DFT results

transition-state theory on RPBE//r²SCAN+rVV10 run on Si(100)-(2×1), with one Cl on each dimer atom, etch step (*Si)2(*SiCl)SiCl + H2O(g) → (*Si)2SiCl(OH) + *SiHCl (H2O breaking the Si-Si dimer bond), 1.18 nm² cell (remark: r2SCAN+rVV10 missed its lab check on barriers) finished: log10 of the rate of crossing the barrier in s⁻¹ (from the gas at 1 Torr, per free site, 25 °C) = -30.3, log10 of the rate of crossing the barrier in s⁻¹ (from the gas at 1 Torr, per free site, 250 °C) = -16.4, log10 of the rate of crossing the barrier in s⁻¹ (from the gas at 1 Torr, per free site, 600 °C) = -8.8
transition-state theory on r²SCAN+rVV10 run on β-Si₃N₄(0001) with 6.0 surface NH₂ and 6.0 surface NH species per square nanometre, reaction N-AlCl2* + NH3 → N-AlCl(NH2)* + HCl (co-reactant's ligand exchange; following N-H* + AlCl3 → N-AlCl2* + HCl; the grafted Al is bonded to one N and two NH2 of the surface), surface cell area 1.50 nm² (remark: this method missed its lab check on barriers; the products lie above the transition state) finished: log10 of the rate of crossing the barrier in s⁻¹ (from the gas at 1 Torr, per free site, 100 °C) = -3.0, log10 of the rate of crossing the barrier in s⁻¹ (from the gas at 1 Torr, per free site, 200 °C) = -1.8, log10 of the rate of crossing the barrier in s⁻¹ (from the gas at 1 Torr, per free site, 300 °C) = -1.1, log10 of the rate of crossing the barrier in s⁻¹ (from the gas at 1 Torr, per free site, 400 °C) = -0.5, log10 of the rate constant of crossing the barrier in s⁻¹ (from an intermediate, 100 °C) = 1.8, log10 of the rate constant of crossing the barrier in s⁻¹ (from an intermediate, 200 °C) = 4.1